A neutral Ag-site vacancy (V_Ag) in ZnAg2BaF8 (space group P-1) (supercell of 36 atoms) was studied in DFT-r2SCAN, where its mean outward relaxation of the nearest neighbours around the defect equals 0.656 Å and its greatest distance moved by any host atom equals 1.885 Å.
Within DFT-PBEsol, PdLaP (space group P63/mmc) is found to have an electronic DOS in a window of about ±0.2 eV centered on the Fermi energy of 0.350 states/eV per atom.
RuLi2Br6 (space group R-3) was studied in HLE16, where its net magnetic moment μ equals 0.2 μB per atom.
The (110) facet of lithium gallate (space group I-42d) (9.5 Å slab) was studied in DFT-r2SCAN, where its IP equals 6.5 eV.